First-principles data

compound; space group; system; method; remark; result
Sr2GaNbO6; I4/m; Li on the Sr site; r2SCAN with HSE06 band edges; further charges may be stable; full width at half maximum of the emission band at 300 K for electron capture at charge 0 0.68 eV
BaYCuSe3; Cmcm; La on the Ba site; HSE; further charges may be stable; "trap level Et − Ev (0/+) 1.74 eV; trap depth Ec − Et (0/+) 0.04 eV"
Cd4BeS5; I-4; interstitial H; r2SCAN with HSE06 band edges; -; "trap level Et − Ev (-/+) 2.04 eV; trap depth Ec − Et (-/+) 0.56 eV"
Si1.889Ge1.111N4; P63/m; chemically disordered alloy; HSE; -; computed E_gap 5.2 eV
Ba3Al2S6; C2/c; (001) face, Ba termination above S; r2SCAN+rVV10; -; surface formation energy 0.7 J m⁻²
NdCuS2; P21/c; native Cu interstitial, growth conditions most conducive to defect formation; r2SCAN with HSE06 band edges; further charges may be stable; "E_form at the VBM (q = +1) -0.20 eV; E_form at the VBM (q = -1) 3.82 eV"
HfZrO4; Pc; Al on the Zr site next to Sc on the Hf site, ordered arrangement of the alloy atoms; HSE; "Al_Zr–Sc_Hf(+2) can rearrange into a lower defect; the host may rearrange around Al_Zr–Sc_Hf(+2); the host may rearrange around Al_Zr–Sc_Hf(0); Al_Zr–Sc_Hf can rearrange into a lower defect"; "trap level Et − Ev (0/2+) 0.44 eV; trap depth Ec − Et (0/2+) 5.14 eV"
defect chalcopyrite HgAl2Se4; -; F on the Se site; r2SCAN with HSE06 band edges; -; "trap level Et − Ev (-/+) 1.83 eV; trap depth Ec − Et (-/+) 0.58 eV"
Y2RuZn4; P4/nmm; (001) face, half a plane of Y termination above Y; r²SCAN; -; surface formation energy 1.4 J m⁻²
Sr5Ga6O14; P21/c; Si on Ga's site, site 4e at 0.39 0.06 0.21; r2SCAN with HSE06 band edges; -; "trap level Et − Ev (0/+) 4.72 eV; trap depth Ec − Et (0/+) 0.04 eV"
wolframite-type ScNbO4; P2/c; native Nb interstitial; DD-RSH-CAM; further charges may be stable; "trap level Et − Ev (3+/5+) 3.40 eV; trap depth Ec − Et (3+/5+) 2.90 eV; trap level Et − Ev (2+/3+) 3.96 eV; trap depth Ec − Et (2+/3+) 2.35 eV; trap level Et − Ev (+/2+) 4.14 eV; trap depth Ec − Et (+/2+) 2.17 eV"
La2NiO3F2; Cccm; (110) face, F termination above Ni, from the bulk band edges; r2SCAN+U; -; E_vac − E_CBM 2.0 eV